Calculated properties

Q: What does r2SCAN give for Ca2Co4Ge3P (space group P4mm, #99)?
A: The a-axis length is 3.920 angstrom and the cell length c is 10.09 angstrom.

Task: estimate the HSE12s result for a (11-20) slab of intermetallic Sc3Zn2Ga (space group P-3m1, #164) (7.0 Å film).
Answer: WF 4.01 eV

Q: What does r2SCAN give for SrPdIn (space group P-62m) (remark: doubtful)?
A: The average DOS within approximately ±0.2 eV of the Fermi level is 0.510 states/eV per atom.

Q: What does LDA give for a neutral S-on-Te antisite (site 3 of 4) in Cd6HgS3Te4 (space group R3m, #160) (42-atom cell, from the pure elements) (remark: doubtful: it includes the strain energy of another functional's geometry)?
A: The formation energy is -0.48 eV.

Q: What does PBEsol give for a (110) slab of intermetallic HfFeRhAl (space group F-43m, #216) (8.6 Å film)?
A: The theoretical E_gap is 0.00 eV.

Task: estimate the r2SCAN result for a (100) slab of vanadium platinum silicide (V2PtSi2) (space group P4/mbm, #127) (9.3 Å film).
Answer: WF 4.14 eV

Task: estimate the HSE06 result for CsTaAsPO8 (space group Cm).
Answer: mean separation ⟨d⟩ between phosphorus and its 4 closest neighbors 1.534 angstrom and mean separation ⟨d⟩ between arsenic and its 4 closest neighbors 1.681 angstrom

Task: estimate the LDA result for Mg substituting for Ag in CaAgZnSi2 (space group I-4m2) (1 in 5).
Answer: average DOS within approximately ±0.4 eV of the Fermi level 0.194 states/eV per atom

Task: estimate the r2SCAN result for Pb substituting for In in Hf3Zr3In (space group P63/m) (1 in 4).
Answer: a-axis length 8.445 angstrom, cell length c 5.136 angstrom, mean dopant-site bond length (CN = 12) 3.176 angstrom and per-atom volume change ΔV/V_0 0.299 %

Q: What does rev-vdW-DF2 give for a Be dopant on a Sb site (next to 3 Se and 3 Te) in Sb2Se2Te (space group R3m, #160) (25% Be)?
A: The theoretical largest gap near E_F is 0.376 eV and the theoretical occupied-unoccupied gap is 0.000 eV.

Q: What does PBEsol give for lithium titanium cobalt silicide (LiTi3Co8Si4) (space group Pm-3m, #221)?
A: The cell volume per atom is 11.1 Å^3/atom.

Q: What does DD-RSH-CAM give for a neutral Ti-on-Hf antisite in Hf2TiGeO8 (space group P2/m, #10) (24-atom cell)?
A: The theoretical largest gap near E_F is 4.935 eV and the theoretical occupied-unoccupied gap is 4.935 eV.

Task: estimate the sX-LDA result for a (100) slab of MgCdSSe (space group Pmn2_1, #31) (10.4 Å film).
Answer: theoretical E_gap 2.70 eV

Task: estimate the PBEsol result for gadolinium vanadium oxide (GdVO3) (space group Pnma, #62) (remark: not the ground state).
Answer: cell volume per atom 11.1 Å^3/atom

Q: What does r²SCAN+D3(BJ) give for a neutral Sb vacancy in Ga4PAsSb2 (space group Pmm2, #25) (32-atom cell, from the pure elements)?
A: The formation energy is 2.45 eV.

Task: estimate the MS2 result for Ga5N3Se2S (space group Pmm2) (remark: doubtful: it includes the strain energy of another functional's geometry).
Answer: formation energy from the elements -0.36 eV/atom

Q: What does PBEsol give for Bi substituting for Pb (next to 5 S and 1 Se) in Pb7SnS6Se2 (space group P-1) (1 in 14)?
A: The ΔE_sub is 0.72 eV.

Task: estimate the HSE06 result for a Li dopant on a Ni site in delta-Al3Ni2 (1 in 12) (remark: doubtful: it includes the strain energy of another functional's geometry).
Answer: ΔE_sub 1.66 eV

Q: What does WC give for a (110) slab of sodium silver chloride (Na2AgCl3) (space group I4/mmm, #139) (11.1 Å film)?
A: The E_vac − E_CBM is 3.18 eV.

Task: estimate the TM result for a (100) slab of barium gold silicide (BaAu3Si) (space group I4mm, #107) (9.3 Å film).
Answer: average DOS within approximately ±0.2 eV of the Fermi level 0.533 states/eV per atom

Task: estimate the r²SCAN+D4 result for a neutral Zn vacancy in CdZn2STe2 (space group C222, #21) (24-atom cell, from the pure elements).
Answer: formation energy 2.04 eV

Q: What does LDA give for intermetallic MgCu4In (space group F-43m, #216)?
A: The average DOS within approximately ±0.4 eV of the Fermi level is 0.384 states/eV per atom.

Q: What does N12 give for lanthanum nickel silicide (La3Ni2Si3) (space group Cmcm, #63) (remark: doubtful: it includes the strain energy of another functional's geometry)?
A: The formation energy from the elements is -0.80 eV/atom.

Task: estimate the PBEsol result for a (11-20) slab of sodium lithium beryllium arsenide (NaLiBe2As2) (space group P-3m1, #164) (5.7 Å film).
Answer: surface energy per unit area 0.80 J m-2